First-principles data

- Cl diffusion along the Σ5 (210)[001] symmetric tilt grain boundary in fcc Ir: r²SCAN (remark: this method missed its lab check) excess energy of Cl on a substitutional site over the most favorable Cl configuration there 0.25 eV, E(Cl_Ir + V_Ir pair) − E(most stable Cl state there) 0.00 eV, relative energy of the Cl interstitial or interstitialcy, referenced to the most stable Cl state there 1.31 eV